Computed values

According to r2SCAN+rVV10, a short-circuited metal-ferroelectric-metal capacitor of P4mm BaTiO3(001) with SrO-terminated SrRuO3(001) as the metal (thickness 17 cation planes, terminated by TiO2, SrRuO3 in the cubic perovskite structure strained to match the ferroelectric, abrupt junctions, single-domain state) (remark: not checked against measurements) has an out-of-plane polarisation P_⊥ (film-centre structure, zero field) of 21.3 μC/cm2, an electric displacement at the centre of the film of 20.2 μC/cm2, a relative change in out-of-plane lattice spacing from bulk to film center at the same in-plane lattice of -1.1 % and a mean bulk cation–anion polar displacement along the out-of-plane direction of 0.14 Å. At the r2SCAN+rVV10 level, a shorted capacitor of wurtzite AlN (0001) between Cr(110) electrodes (8 cation planes thick, bcc Cr strained to fit the film, abrupt single-domain model) (remark: not checked against measurements) shows a normal component of the zero-field polarization for the geometry of the film's central layers, measured from the centrosymmetric layered hexagonal structure of 137.2 μC/cm2, an electric displacement at the centre of the film of 139.2 μC/cm2, a relative change in out-of-plane lattice spacing from bulk to film center at the same in-plane lattice of 0.2 % and a mean bulk cation–anion polar displacement along the out-of-plane direction of 0.59 Å. At the r2SCAN+rVV10 level, a short-circuited Ag(001)/BaTiO3(001)/Ag(001) capacitor with a tetragonal P4mm film (16 cation planes thick, ending in TiO2 below and BaO above, fcc Ag strained to fit the film, abrupt single-domain model, polarized toward the top interface) (remark: not checked against measurements; carriers spilled into the film in r2SCAN+rVV10, so barriers and fields reflect a pinned band edge, not the interface) shows an out-of-plane polarisation P_⊥ (film-centre structure, zero field) of 34.0 μC/cm2 and an electric displacement at the centre of the film of 34.0 μC/cm2. According to r2SCAN+rVV10, a shorted capacitor of wurtzite AlN (0001) between Ir(111) electrodes (8 cation planes thick, fcc Ir strained to fit the film, abrupt single-domain model) (remark: not checked against measurements) has a normal component of the zero-field polarization for the geometry of the film's central layers, measured from the centrosymmetric layered hexagonal structure of 135.7 μC/cm2, an electric displacement at the centre of the film of 136.1 μC/cm2, a relative change in out-of-plane lattice spacing from bulk to film center at the same in-plane lattice of 0.0 % and a mean bulk cation–anion polar displacement along the out-of-plane direction of 0.59 Å. According to r2SCAN+rVV10, a short-circuited V(001)/BaTiO3(001)/V(001) capacitor with a tetragonal P4mm film (17-cation-layer film, TiO2 termination, bcc-V strained to the film lattice, abrupt monodomain model) (remark: not checked against measurements; the electrode is strained by up to 5.9%; carriers spilled into the film in r2SCAN+rVV10, so barriers and fields reflect a pinned band edge, not the interface) has an out-of-plane polarisation P_⊥ (film-centre structure, zero field) of 31.4 μC/cm2 and an electric displacement at the centre of the film of 31.1 μC/cm2. According to r2SCAN+rVV10, a shorted capacitor of tetragonal (P42/nmc) HfO2 (100) between W(110) electrodes (8 cation planes thick, clamped to the polar phase's lattice, pseudocubic indices, fourfold axis in the plane along the polar phase's long axis, bcc W strained to fit the film, abrupt single-domain model) (remark: not checked against measurements) has a zero-field out-of-plane polarisation of the structure at the film centre, referenced to the cubic fluorite phase of 0.1 μC/cm2, an electric displacement at the centre of the film of 0.0 μC/cm2 and a relative change in out-of-plane lattice spacing from bulk to film center at the same in-plane lattice of 0.1 %. At the r2SCAN+rVV10 level, a shorted capacitor of polar (Pca21) HfO2 (001) between Ti-ended TiN(111) electrodes (4 cation planes thick, rock-salt TiN strained to fit the film, abrupt single-domain model, polarization counted from cubic fluorite) (remark: not checked against measurements; rough, as the film has no bulk-like middle) shows a zero-field out-of-plane polarisation of the structure at the film centre, referenced to the cubic fluorite phase of 55.9 μC/cm2 and a relative change in out-of-plane lattice spacing from bulk to film center at the same in-plane lattice of 0.0 %. At the r2SCAN+rVV10 level, a shorted capacitor of wurtzite AlN (0001) between SrO-ended SrVO3(001) electrodes (8 cation planes thick, cubic perovskite SrVO3 strained to fit the film, single domain) (remark: not checked against measurements; an electrode reconstructed; an interface reacted; a band edge is near the Fermi level in r2SCAN+rVV10, so carriers may spill into the film) shows a normal component of the zero-field polarization for the geometry of the film's central layers, measured from the centrosymmetric layered hexagonal structure of 119.3 μC/cm2. At the r2SCAN+rVV10 level, a shorted capacitor of polar (Pca21) Hf0.5Zr0.5O2 (111) between Cu(111) electrodes (6 cation planes thick, ordered alloy, fcc Cu strained to fit the film, abrupt single-domain model, polarization counted from cubic fluorite) (remark: not checked against measurements; the electrode is strained by up to 5.7%) shows a zero-field out-of-plane polarisation of the structure at the film centre, referenced to the cubic fluorite phase of 30.3 μC/cm2, an electric displacement at the centre of the film of 30.0 μC/cm2 and a relative change in out-of-plane lattice spacing from bulk to film center at the same in-plane lattice of 0.0 %. According to r2SCAN+rVV10, a zero-bias MIM junction of FE Hf0.5Zr0.5O2(111) (Pca2_1) with Ru(0001) on both sides (6 cation planes thick, ordered alloy, hcp Ru strained to fit the film, abrupt single-domain model, polarization counted from cubic fluorite, with Nb in place of all the outermost cations and 1/2 O added for each outermost cation at its top interface, polarized toward the top interface) (remark: not checked against measurements; the film became distorted at an interface) has a zero-field out-of-plane polarisation of the structure at the film centre, referenced to the cubic fluorite phase of 35.0 μC/cm2, an electric displacement at the centre of the film of 34.6 μC/cm2, a relative change in out-of-plane lattice spacing from bulk to film center at the same in-plane lattice of -0.6 % and a mean bulk cation–anion polar displacement along the out-of-plane direction of 0.17 Å. According to r2SCAN+rVV10, an orthorhombic (Pca2_1) HfO2(001) ferroelectric capacitor with V-terminated VN(111) electrodes at zero bias (thickness: 8 cation planes, electrodes: VN (B1) strained to the film, model: abrupt single-domain, P reference: cubic fluorite) (remark: not checked against measurements) has a zero-field out-of-plane polarisation of the structure at the film centre, referenced to the cubic fluorite phase of 58.6 μC/cm2, an electric displacement at the centre of the film of 59.5 μC/cm2, a relative change in out-of-plane lattice spacing from bulk to film center at the same in-plane lattice of -0.3 % and a mean bulk cation–anion polar displacement along the out-of-plane direction of 0.29 Å. According to r2SCAN+rVV10, a metal-ferroelectric-metal stack of (001)-oriented Pca2_1 Hf0.5Zr0.5O2 and Ir(001) electrodes at zero bias (8 cation layers thick, ordered alloy, fcc Ir strained to match the film, abrupt interfaces, single domain, polarization relative to cubic fluorite) (remark: not checked against measurements; the electrode is strained by up to 7.4%; an electrode reconstructed) has a zero-field out-of-plane polarisation of the structure at the film centre, referenced to the cubic fluorite phase of 61.9 μC/cm2, an electric displacement at the centre of the film of 63.2 μC/cm2 and a relative change in out-of-plane lattice spacing from bulk to film center at the same in-plane lattice of -0.4 %. At the r2SCAN+rVV10 level, a zero-bias MIM junction of FE HfO2(001) (Pca2_1) with Al(111) on both sides (8 cation layers thick, fcc Al strained to match the film, abrupt interfaces, single domain, polarization referenced to cubic fluorite) (remark: not checked against measurements; the electrode is strained by up to 7.3%) shows a zero-field out-of-plane polarisation of the structure at the film centre, referenced to the cubic fluorite phase of 56.5 μC/cm2, an electric displacement at the centre of the film of 56.7 μC/cm2 and a relative change in out-of-plane lattice spacing from bulk to film center at the same in-plane lattice of -0.1 %. According to r2SCAN+rVV10, (0001)-oriented wurtzite Al0.75Sc0.25N between short-circuited nitrogen-terminated TaN(111) electrodes (monodomain ordered-alloy ferroelectric (zigzag minority-cation chains) 8 cation layers thick, B1 TaN constrained to its in-plane lattice, abrupt interfaces) (remark: not checked against measurements; an electrode reconstructed) has a normal component of the zero-field polarization for the geometry of the film's central layers, measured from the centrosymmetric layered hexagonal structure of 119.5 μC/cm2, an electric displacement at the centre of the film of 120.8 μC/cm2 and a relative change in out-of-plane lattice spacing from bulk to film center at the same in-plane lattice of 0.2 %. At the r2SCAN+rVV10 level, a shorted capacitor of tetragonal (P4mm) PbTiO3 (001) between Rh-ended RhAl(001) electrodes (17 cation planes thick, ending in TiO2, CsCl-type RhAl strained to fit the film, abrupt single-domain model) (remark: not checked against measurements; the electrode is strained by up to 7.8%; carriers spilled into the film in r2SCAN+rVV10, so barriers and fields reflect a pinned band edge, not the interface) shows an out-of-plane polarisation P_⊥ (film-centre structure, zero field) of 74.8 μC/cm2 and an electric displacement at the centre of the film of 72.8 μC/cm2. According to r2SCAN+rVV10, a short-circuited metal-ferroelectric-metal capacitor of P4mm PbTiO3(001) with SrO-terminated SrRuO3(001) as the metal (thickness 17 cation planes, terminated by TiO2, SrRuO3 in the cubic perovskite structure strained to match the ferroelectric, abrupt junctions, single-domain state) (remark: not checked against measurements; carriers spilled into the film in r2SCAN+rVV10, so barriers and fields reflect a pinned band edge, not the interface) has an out-of-plane polarisation P_⊥ (film-centre structure, zero field) of 46.0 μC/cm2. According to r2SCAN+rVV10, a short-circuited MIM structure (insulator: wurtzite AlN(0001), electrodes: RuAl(110)) (film thickness 8 cation planes, CsCl-structured RuAl strained in-plane to match the film, atomically sharp interfaces, single-domain state) (remark: not checked against measurements; the electrode is strained by up to 6.2%; an electrode reconstructed) has a normal component of the zero-field polarization for the geometry of the film's central layers, measured from the centrosymmetric layered hexagonal structure of 136.2 μC/cm2, an electric displacement at the centre of the film of 137.0 μC/cm2 and a relative change in out-of-plane lattice spacing from bulk to film center at the same in-plane lattice of 0.1 %. At the r2SCAN+rVV10 level, a shorted capacitor of polar (Pca21) Hf0.5Zr0.5O2 (111) between Pt(111) electrodes (6 cation planes thick, ordered alloy, fcc Pt strained to fit the film, abrupt single-domain model, polarization counted from cubic fluorite) (remark: not checked against measurements; an electrode reconstructed) shows a zero-field out-of-plane polarisation of the structure at the film centre, referenced to the cubic fluorite phase of 32.0 μC/cm2, an electric displacement at the centre of the film of 32.1 μC/cm2 and a relative change in out-of-plane lattice spacing from bulk to film center at the same in-plane lattice of 0.0 %. According to r2SCAN+rVV10, a shorted capacitor of wurtzite Al0.67Sc0.33N (0001) on Ti-ended TiN(111) and under Al(111) (8 cation planes thick, ordered alloy with zigzag chains of the rarer cation, rock-salt TiN and fcc Al strained to fit the film, abrupt single-domain model, polarized toward the top interface) (remark: not checked against measurements; the bottom electrode is strained by up to 5.6%) has a normal component of the zero-field polarization for the geometry of the film's central layers, measured from the centrosymmetric layered hexagonal structure of 108.9 μC/cm2, an electric displacement at the centre of the film of 110.3 μC/cm2 and a relative change in out-of-plane lattice spacing from bulk to film center at the same in-plane lattice of 0.6 %. According to r2SCAN+rVV10, a shorted capacitor of wurtzite Al0.67Sc0.33N (0001) between SrO-ended SrMoO3(001) electrodes (8 cation planes thick, ordered alloy with zigzag chains of the rarer cation, cubic perovskite SrMoO3 strained to fit the film, abrupt single-domain model) (remark: not checked against measurements; an electrode reconstructed; carriers spilled into the film in r2SCAN+rVV10, so barriers and fields reflect a pinned band edge, not the interface) has a normal component of the zero-field polarization for the geometry of the film's central layers, measured from the centrosymmetric layered hexagonal structure of 69.9 μC/cm2. At the r2SCAN+rVV10 level, (0001)-oriented wurtzite Al0.67Sc0.33N between short-circuited carbon-terminated TiC(111) electrodes (8 cation layers thick, ordered alloy with zigzag minority-cation chains, rock-salt TiC strained to match the film, single domain) (remark: not checked against measurements; the electrode is strained by up to 7.1%; an electrode reconstructed; an interface reacted; a band edge is near the Fermi level in r2SCAN+rVV10, so carriers may spill into the film) shows a normal component of the zero-field polarization for the geometry of the film's central layers, measured from the centrosymmetric layered hexagonal structure of 96.7 μC/cm2 and an electric displacement at the centre of the film of 92.3 μC/cm2. At the r2SCAN+rVV10 level, an orthorhombic (Pca2_1) Hf0.5Zr0.5O2(001) ferroelectric capacitor with C-terminated TiC(111) electrodes at zero bias (8 cation planes thick, ordered alloy, rock-salt TiC strained to fit the film, single domain, polarization counted from cubic fluorite) (remark: not checked against measurements; an electrode reconstructed; an interface reacted) shows a zero-field out-of-plane polarisation of the structure at the film centre, referenced to the cubic fluorite phase of 59.3 μC/cm2, an electric displacement at the centre of the film of 59.9 μC/cm2 and a relative change in out-of-plane lattice spacing from bulk to film center at the same in-plane lattice of -0.4 %. According to r2SCAN+rVV10, a shorted capacitor of polar (Pca21) Hf0.5Zr0.5O2 (001) between Mo(110) electrodes (8 cation planes thick, ordered alloy, bcc Mo strained to fit the film, abrupt single-domain model, polarization counted from cubic fluorite, with Al in place of all the outermost cations and 1/2 O removed for each outermost cation at its top interface, polarized toward the top interface) (remark: not checked against measurements) has a zero-field out-of-plane polarisation of the structure at the film centre, referenced to the cubic fluorite phase of 49.2 μC/cm2, an electric displacement at the centre of the film of 47.6 μC/cm2, a relative change in out-of-plane lattice spacing from bulk to film center at the same in-plane lattice of 0.1 % and a mean bulk cation–anion polar displacement along the out-of-plane direction of 0.29 Å. At the r2SCAN+rVV10 level, a wurtzite Al0.67Sc0.33N (0001) film sandwiched between short-circuited RuO2-terminated SrRuO3(001) electrodes (8 cation planes thick, ordered alloy with zigzag chains of the rarer cation, cubic perovskite SrRuO3 strained to fit the film, single domain) (remark: not checked against measurements; the electrode is strained by up to 6.2%; an electrode reconstructed; an interface reacted; a band edge is near the Fermi level in r2SCAN+rVV10, so carriers may spill into the film) shows a normal component of the zero-field polarization for the geometry of the film's central layers, measured from the centrosymmetric layered hexagonal structure of 94.9 μC/cm2 and an electric displacement at the centre of the film of 91.1 μC/cm2. According to r2SCAN+rVV10, a polar o-phase (Pca21) HfO2 (001) layer between two grounded Si-terminated NiSi2 (001) contacts (single-domain film of 8 cation layers, abrupt interfaces, fluorite NiSi2 coherently strained to the film, cubic fluorite as the polarization reference) (remark: not checked against measurements; the electrode is strained by up to 6.7%; an electrode reconstructed) has a zero-field out-of-plane polarisation of the structure at the film centre, referenced to the cubic fluorite phase of 53.5 μC/cm2, an electric displacement at the centre of the film of 52.7 μC/cm2 and a relative change in out-of-plane lattice spacing from bulk to film center at the same in-plane lattice of 0.0 %. At the r2SCAN+rVV10 level, an orthorhombic (Pca2_1) Hf0.5Zr0.5O2(001) ferroelectric capacitor with Ti-terminated TiN(111) electrodes at zero bias (8 cation planes thick, ordered alloy, rock-salt TiN strained to fit the film, abrupt single-domain model, polarization counted from cubic fluorite, with Ti in place of all the outermost cations at its top interface, polarized away from the top interface) (remark: not checked against measurements; the film became distorted at an interface) shows a zero-field out-of-plane polarisation of the structure at the film centre, referenced to the cubic fluorite phase of 45.1 μC/cm2, an electric displacement at the centre of the film of 43.0 μC/cm2, a relative change in out-of-plane lattice spacing from bulk to film center at the same in-plane lattice of 0.3 % and a mean bulk cation–anion polar displacement along the out-of-plane direction of 0.29 Å. According to r2SCAN+rVV10, a shorted capacitor of polar (Pca21) HfO2 (111) between W-ended WN(0001) electrodes (6 cation planes thick, NiAs-type WN strained to fit the film, abrupt single-domain model, polarization counted from cubic fluorite) (remark: not checked against measurements; the electrode is strained by up to 5.0%) has a zero-field out-of-plane polarisation of the structure at the film centre, referenced to the cubic fluorite phase of 38.9 μC/cm2, an electric displacement at the centre of the film of 41.1 μC/cm2 and a relative change in out-of-plane lattice spacing from bulk to film center at the same in-plane lattice of -0.1 %. At the r2SCAN+rVV10 level, the Ti(0001)/w-Al0.67Sc0.33N(0001)/Ti(0001) junction in short circuit (t = 8 cation layers, cation-ordered alloy (minority species in zigzag chains), Ti (hcp) strained to lattice-match the film, monodomain state) (remark: not checked against measurements; an electrode reconstructed; an interface reacted) shows a normal component of the zero-field polarization for the geometry of the film's central layers, measured from the centrosymmetric layered hexagonal structure of 107.4 μC/cm2, an electric displacement at the centre of the film of 108.2 μC/cm2 and a relative change in out-of-plane lattice spacing from bulk to film center at the same in-plane lattice of -0.1 %. According to r2SCAN+rVV10, a shorted capacitor of polar (Pca21) ZrO2 (001) between Ta-ended TaN(111) electrodes (8 cation planes thick, rock-salt TaN strained to fit the film, abrupt single-domain model, polarization counted from cubic fluorite) (remark: not checked against measurements; an electrode reconstructed) has a zero-field out-of-plane polarisation of the structure at the film centre, referenced to the cubic fluorite phase of 61.8 μC/cm2, an electric displacement at the centre of the film of 63.3 μC/cm2 and a relative change in out-of-plane lattice spacing from bulk to film center at the same in-plane lattice of -0.4 %. At the r2SCAN+rVV10 level, (0001)-oriented wurtzite AlN between short-circuited tantalum-terminated TaC(111) electrodes (monodomain ferroelectric 8 cation layers thick, rocksalt-structured TaC strained to be commensurate with it, sharp interfaces) (remark: not checked against measurements) shows a normal component of the zero-field polarization for the geometry of the film's central layers, measured from the centrosymmetric layered hexagonal structure of 132.7 μC/cm2, an electric displacement at the centre of the film of 130.6 μC/cm2, a relative change in out-of-plane lattice spacing from bulk to film center at the same in-plane lattice of -0.3 % and a mean bulk cation–anion polar displacement along the out-of-plane direction of 0.59 Å.